First-principles data

Lu2O2Se [P63/mmc] | r²SCAN | net magnetic moment 0.00 μB/atom
Sr3NCl3 [Pm-3m, #221] | r2SCAN+rVV10 | net magnetic moment 0.00 μB/atom